Calculated properties

Compound  Symmetry  Functional  Remark  Result
CrMnIrSi  F-43m, cubic  GGA-PBEsol  doubtful  second-order elastic constant C12 189.4 GPa; second-order elastic constant C44 133.2 GPa; largest local magnetic moment (spin contribution) 2.811 μB; VRH Poisson's ratio 0.307; longitudinal wave velocity of the polycrystalline aggregate 5.867 km/s; speed of sound (shear waves, polycrystal) 3.098 km/s
CrMn2Co  P4/mmm, tetragonal  GGA-PBEsol  doubtful  second-order elastic constant C12 143.1 GPa; second-order elastic constant C13 119.5 GPa; second-order elastic constant C33 360.2 GPa; second-order elastic constant C44 110.1 GPa; largest local magnetic moment (spin contribution) 2.315 μB; VRH Poisson's ratio 0.263
CrFe2Rh  I4/mmm, tetragonal  GGA-PBEsol  doubtful  second-order elastic constant C12 77.93 GPa; second-order elastic constant C13 84.05 GPa; second-order elastic constant C33 256.5 GPa; second-order elastic constant C44 149.7 GPa; largest local magnetic moment (spin contribution) 2.120 μB; VRH Poisson's ratio 0.157
CoPt2Cu  R3m, rhombohedral  GGA-PBEsol  -  second-order elastic constant C12 170.2 GPa; second-order elastic constant C13 146.0 GPa; second-order elastic constant C33 360.4 GPa; second-order elastic constant C44 67.01 GPa; largest local magnetic moment (spin contribution) 1.880 μB; VRH Poisson's ratio 0.321
CrMn2Ni  P4/mmm, tetragonal  GGA-PBEsol  doubtful  second-order elastic constant C12 163.0 GPa; second-order elastic constant C13 123.6 GPa; second-order elastic constant C33 315.9 GPa; second-order elastic constant C44 98.45 GPa; largest local magnetic moment (spin contribution) 2.467 μB; VRH Poisson's ratio 0.305
VCrRuGa  F-43m, cubic  GGA-PBEsol  doubtful  second-order elastic constant C12 175.4 GPa; second-order elastic constant C44 123.7 GPa; largest local magnetic moment (spin contribution) 1.957 μB; VRH Poisson's ratio 0.312; longitudinal wave velocity of the polycrystalline aggregate 6.245 km/s; speed of sound (shear waves, polycrystal) 3.265 km/s
RuFeRhGa  F-43m, cubic  r²SCAN  -  second-order elastic constant C12 172.0 GPa; second-order elastic constant C44 134.5 GPa; largest local magnetic moment (spin contribution) 3.324 μB; VRH Poisson's ratio 0.290; longitudinal wave velocity of the polycrystalline aggregate 6.060 km/s; speed of sound (shear waves, polycrystal) 3.297 km/s
MnFeGa  I4mm, tetragonal  r²SCAN  doubtful: it relaxed to a cell whose proportions differ from the given one's by over 8%  second-order elastic constant C12 33.87 GPa; second-order elastic constant C13 74.59 GPa; second-order elastic constant C33 172.8 GPa; second-order elastic constant C44 73.27 GPa; largest local magnetic moment (spin contribution) 3.768 μB; VRH Poisson's ratio 0.275
RuRh2Co  R-3m, rhombohedral  r²SCAN  -  second-order elastic constant C12 165.3 GPa; second-order elastic constant C13 136.1 GPa; second-order elastic constant C33 502.1 GPa; second-order elastic constant C44 54.91 GPa; largest local magnetic moment (spin contribution) 2.114 μB; VRH Poisson's ratio 0.351
TiMnFePt  F-43m, cubic  GGA-PBEsol  -  second-order elastic constant C12 179.4 GPa; second-order elastic constant C44 94.01 GPa; largest local magnetic moment (spin contribution) 3.315 μB; VRH Poisson's ratio 0.365; longitudinal wave velocity of the polycrystalline aggregate 5.034 km/s; speed of sound (shear waves, polycrystal) 2.319 km/s
FeCoPt2  I4/mmm, tetragonal  GGA-PBEsol  -  second-order elastic constant C12 213.7 GPa; second-order elastic constant C13 176.6 GPa; second-order elastic constant C33 349.5 GPa; second-order elastic constant C44 138.9 GPa; largest local magnetic moment (spin contribution) 3.005 μB; VRH Poisson's ratio 0.290
RhNiCu2  I-4m2, tetragonal  r²SCAN  -  second-order elastic constant C12 167.9 GPa; second-order elastic constant C13 173.0 GPa; second-order elastic constant C33 253.1 GPa; second-order elastic constant C44 106.5 GPa; largest local magnetic moment (spin contribution) 0.806 μB; VRH Poisson's ratio 0.342
IrCoGa2  P4/mmm, tetragonal  GGA-PBEsol  -  second-order elastic constant C12 175.6 GPa; second-order elastic constant C13 171.2 GPa; second-order elastic constant C33 302.7 GPa; second-order elastic constant C44 99.51 GPa; largest local magnetic moment (spin contribution) 0.303 μB; VRH Poisson's ratio 0.328
MgMnRhPt  F-43m, cubic  GGA-PBEsol  -  second-order elastic constant C12 129.4 GPa; second-order elastic constant C44 105.3 GPa; largest local magnetic moment (spin contribution) 3.613 μB; VRH Poisson's ratio 0.295; longitudinal wave velocity of the polycrystalline aggregate 4.886 km/s; speed of sound (shear waves, polycrystal) 2.633 km/s
RuCo2Ni  R3m  GGA-PBEsol  -  second-order elastic constant C12 185.7 GPa; second-order elastic constant C13 132.1 GPa; second-order elastic constant C33 466.1 GPa; second-order elastic constant C44 109.5 GPa; largest local magnetic moment (spin contribution) 1.693 μB; VRH Poisson's ratio 0.296
Ta3Mo13  Pm-3m, cubic  GGA-PBEsol  -  second-order elastic constant C12 160.6 GPa; second-order elastic constant C44 104.8 GPa; ω_max(Γ) of the simulation cell 262.1 1/cm